formula, space group, system, functional, result, experiment
Hf2NbCN2, P3m1, -, DFT (r2SCAN), lattice parameter a 3.202 Å; cell parameter along the c axis 7.790 Å, -
Ti2OS2, P-6m2, -, DFT-PBEsol, lattice parameter a 3.337 Å; cell parameter along the c axis 7.826 Å; mass per unit volume 3.869 g/cm3; average nearest-neighbor distance 2.224 Å; smallest interatomic separation 1.927 Å, -
MnAsO3, R3m, -, DFT-PBEsol, lattice parameter a 5.469 Å; cell parameter along the c axis 7.234 Å; mass per unit volume 4.728 g/cm3; average nearest-neighbor distance 1.874 Å; Mn–neighbour distance averaged over the 6 closest atoms 2.008 Å, -
Ta2WMoAl12, Pmmm, -, DFT-PBEsol, lattice parameter a 3.819 Å; lattice constant b 7.632 Å; cell parameter along the c axis 8.385 Å; mass per unit volume 6.561 g/cm3; average nearest-neighbor distance 2.699 Å; Ta–neighbour distance averaged over the 12 closest atoms 2.803 Å, -
WMoSSe3, P3m1, "Bi atom occupying a Mo lattice site (BiMo), 1 in 4", PBE+D3(BJ), lattice parameter a 3.352 Å; cell parameter along the c axis 12.42 Å; avg. dopant–NN distance (6 neighbors) 2.703 Å; ΔV_atom/V_atom 5.146 %, -
HfSeTe, -, "Sb atom occupying a Te lattice site (SbTe) in a sheet, 1 in 12", DFT-PBEsol, lattice parameter a 3.780 Å; thickness between the outermost atoms 3.446 Å; avg. dopant–NN distance (3 neighbors) 2.900 Å; relative change in area per atom -0.817 %, -
Zn5Ga, P-6m2, "Al substituting for Zn (site 2 of 3), 5% Al", DFT-PBEsol, lattice parameter a 2.709 Å; cell parameter along the c axis 14.02 Å; avg. dopant–NN distance (12 neighbors) 2.738 Å; ΔV_atom/V_atom 0.980 %, -
Fe2CoPt2Ni3, C2/m, -, DFT-PBE, lattice parameter a 8.986 Å; lattice constant b 5.278 Å; cell parameter along the c axis 5.170 Å; angle β between the conventional lattice vectors a and c 125.0 degrees, -
Fe2O3, R-3c, -, DFT-PBEsol, lattice parameter a 4.698 Å; cell parameter along the c axis 13.19 Å; mass per unit volume 6.312 g/cm3; average nearest-neighbor distance 1.867 Å; smallest interatomic separation 1.867 Å, "Fe2O3 (hematite, R-3c): density = 5100 kg/m³"
CoFe, C2/m, -, DFT-PBE, lattice parameter a 9.017 Å; lattice constant b 2.827 Å; cell parameter along the c axis 8.070 Å, -
In2AlN3, P3m1, "Ge atom occupying a N lattice site (GeN) (next to 4 In), 8.33% Ge", DFT (r2SCAN), lattice parameter a 3.410 Å; cell parameter along the c axis 8.672 Å; avg. dopant–NN distance (4 neighbors) 2.461 Å; ΔV_atom/V_atom 5.221 %, -
In4AlAs5, I-4m2, -, DFT-PBEsol, lattice parameter a 4.251 Å; cell parameter along the c axis 29.96 Å, -